tetragonal LaPd6Bi (No. 123), neutral lanthanum vacancy, simulation box of 32 atoms by DFT (r2SCAN) -> average DOS within approximately ±0.4 eV of the Fermi level 0.412 states/eV per atom
tetragonal Nb2RhCo (No. 123) by hybrid DFT (HSE06) -> average DOS within approximately ±0.4 eV of the Fermi level 0.773 states/eV per atom
FeNi2W (P4/mmm), Mn substituting for Fe, 25% Mn by r2SCAN+rVV10 -> average DOS within approximately ±0.4 eV of the Fermi level 0.778 states/eV per atom
monoclinic Sn3SiGe4 (No. 8) by DFT-PBEsol -> average DOS within approximately ±0.4 eV of the Fermi level 0.124 states/eV per atom
monoclinic MgPt5Pd2 (No. 12) by HSE12s -> average DOS within approximately ±0.4 eV of the Fermi level 0.670 states/eV per atom
Th2Fe17H3 (R-3m), Ta substituting for Th, 1 in 4 by DFT-PBEsol (remark: doubtful) -> average DOS within approximately ±0.4 eV of the Fermi level 1.214 states/eV per atom, spin polarisation in the vicinity of the Fermi level 4.65 %, total spin moment ms of the cell 39.79 μB, highest spin moment of any atom 2.165 μB
monoclinic Al2B2PSb2As (No. 8) by vdW-DF2 -> average DOS within approximately ±0.4 eV of the Fermi level 0.099 states/eV per atom
trigonal RhPt4Cu7 (No. 164), aluminum replacing platinum (site 2 of 2), with 25% aluminum by DFT (r2SCAN) -> average DOS within approximately ±0.4 eV of the Fermi level 0.543 states/eV per atom
tetragonal LaCo2BP (No. 107), neutral cobalt vacancy, simulation box of 25 atoms by DFT-PBEsol -> average DOS within approximately ±0.4 eV of the Fermi level 0.586 states/eV per atom
hexagonal ScZrPd4Ga2 (No. 187), neutral native zirconium interstitial, simulation box of 32 atoms by MS1 -> average DOS within approximately ±0.4 eV of the Fermi level 0.475 states/eV per atom
tetragonal WMo14Al (No. 123), neutral molybdenum vacancy (site 3 of 5), simulation box of 32 atoms by r2SCAN+SOC -> average DOS within approximately ±0.4 eV of the Fermi level 0.676 states/eV per atom
monoclinic AgGa2Al5 (No. 12), copper replacing silver, 1-in-4 replacement by DFT-PBEsol -> average DOS within approximately ±0.4 eV of the Fermi level 0.349 states/eV per atom
CoPt2Ni9 (P4/mmm), Ag substituting for Pt, 1 in 8 by DFT (r2SCAN) -> average DOS within approximately ±0.4 eV of the Fermi level 1.031 states/eV per atom, spin polarisation in the vicinity of the Fermi level -70.88 %, total spin moment ms of the cell 38.3 μB, highest spin moment of any atom 2.110 μB
tetragonal HfZr4C5 (No. 139), neutral native carbon interstitial, simulation box of 50 atoms by hybrid DFT (HSE06) -> average DOS within approximately ±0.4 eV of the Fermi level 0.124 states/eV per atom
trigonal TaW3S5Se3 (No. 156), neutral copper interstitial, simulation box of 36 atoms by r2SCAN+rVV10+SOC -> average DOS within approximately ±0.4 eV of the Fermi level 0.196 states/eV per atom
trigonal Ba2Sr7 (No. 164), neutral native barium interstitial, simulation box of 36 atoms by r2SCAN+rVV10 -> average DOS within approximately ±0.4 eV of the Fermi level 1.378 states/eV per atom